DFT results

EAM (force field) predicts that PtAgCu4 (space group Pm) (+0.5% biaxial strain in the (001) plane) has an energy relative to the unstrained cell of 0.401 meV/atom and a mean in-plane stress, positive in tension of 0.974 GPa. Buckingham (force field) predicts that rutile (titanium dioxide) ([001] axis strained uniaxially by +2.4%) has an energy relative to the unstrained cell of 6.448 meV/atom and a uniaxial stress, positive in tension of 8.461 GPa. DFT (PBE) gives Ag2BrCl (space group R-3m) (-3% isotropic strain within the (0001) plane) an energy relative to the unstrained cell of 4.726 meV/atom and a mean in-plane stress, positive in tension of -1.057 GPa. SevenNet-l3i5 (machine-learned potential) gives GeSc2Se2Te2 (space group I-4m2) (+0.8% isotropic strain within the (001) plane) an energy relative to the unstrained cell of 1.286 meV/atom and a mean in-plane stress, positive in tension of 0.939 GPa. DFT (PBE) gives As4GaIn3 (space group R3m) ([0001] axis strained uniaxially by +1.2%) an energy relative to the unstrained cell of 1.100 meV/atom and a uniaxial stress, positive in tension of 1.065 GPa. PET-MAD-S 1.6+D3(BJ) (machine-learned potential) predicts that MoS2Se2W (space group P-3m1) (+1% uniaxial deformation along [1-100], cell otherwise fixed) has an energy relative to the unstrained cell of 1.248 meV/atom and a uniaxial stress, positive in tension of 2.030 GPa. DFT (PBE) gives monoclinic zirconia (+1.5% isotropic strain within the (001) plane) an energy relative to the unstrained cell of 5.783 meV/atom and a mean in-plane stress, positive in tension of 5.260 GPa. DFT (PBEsol) predicts that BiIO2Sr (space group Cmcm) (-1% isotropic strain within the (010) plane) has an energy relative to the unstrained cell of 1.781 meV/atom and a mean in-plane stress, positive in tension of -1.189 GPa. DFT (PBEsol) predicts that HfO7Sr3Ti (space group I4mm) (+1.2% isotropic strain within the (001) plane) has an energy relative to the unstrained cell of 3.585 meV/atom and a mean in-plane stress, positive in tension of 3.571 GPa. DFT (PBEsol) predicts that MoO6Re (space group Pmm2) (-4.5% uniaxial deformation along [010], cell otherwise fixed) (remark: doubtful) has an energy relative to the unstrained cell of 48.78 meV/atom. optB88-vdW predicts that HfN5Zr4 (space group R-3m) ([0001] axis strained uniaxially by +3%) (remark: doubtful) has an energy relative to the unstrained cell of 10.22 meV/atom. PET-MAD-S 1.6 (machine-learned potential) predicts that LaNbSe4 (space group I41/a) (-1% biaxial strain in the (001) plane) has an energy relative to the unstrained cell of 1.341 meV/atom and a mean in-plane stress, positive in tension of -0.758 GPa.